{"compound": "Zr₂CN", "space_group": "R3̄m", "method": "GGA-PBE", "remark": "doubtful: it includes the strain energy of another functional's geometry", "formation energy [eV/atom]": -1.43}